Simulation summary

Q: What does PET-MAD-S 1.6 (machine-learned potential) give for MgHg2SSe2 (space group Immm, #71) (remark: without LO-TO splitting)?
A: The highest-frequency Γ mode without LO–TO splitting is 218 cm^-1.